{"compound": "Ba2MgS2Br2", "space_group": "I4/mmm, tetragonal", "method": "WC", "directional harmonic mean hole mass ⟨1/mh*⟩⁻¹ [m0]": 0.805}
{"compound": "indium phosphide", "space_group": "P42/mnm, tetragonal", "method": "PET-OMAD-S (machine-learned potential)", "aggregate shear-wave velocity VS [km s⁻¹]": 2.156, "ΘD (elastic) [K]": 240.8, "measured": "InP (F-43m): transverse speed of sound = 3.08 km/s, Debye temperature = 321 K"}
{"compound": "CaHfN2", "space_group": "I-42d, tetragonal", "method": "MS-B86bl", "formation energy from the elements [eV per atom]": -1.31}
{"compound": "ordered TaMo1.5W0.5", "space_group": "Cmmm, orthorhombic", "method": "DFT-PBEsol", "bulk modulus K [GPa]": 265}